Within RPBE on r2SCAN+rVV10 geometries, Re (single atom) / free-standing 1L h-BN with one V_B (remark: the same calculation in r2SCAN+rVV10 missed its lab check) is found to have an energy relative to an adatom on the pristine sheet (at its deepest site) of -8.47 eV and an energy relative to an adatom on the pristine sheet (at the transition state for passing through) of -7.16 eV.
Within RPBE on r2SCAN+rVV10 geometries, one Re atom on free-standing monolayer 1H-MoS2 with one S vacancy in the upper face (remark: the same calculation in r2SCAN+rVV10 missed its lab check; a lower state that displaces an atom of the sheet isn't counted) is found to have an energy relative to an adatom on the pristine sheet (at its deepest site) of -2.63 eV.
Within rev-vdW-DF2 on r2SCAN+rVV10 geometries, one Re atom on free-standing graphene with a divacancy whose 4 rim atoms each carry one H (remark: the same calculation in r2SCAN+rVV10 missed its lab check; the highest hop lies on one face, not in the crossing) is found to have an energy relative to an adatom on the pristine sheet (at the transition state for passing through) of -0.26 eV.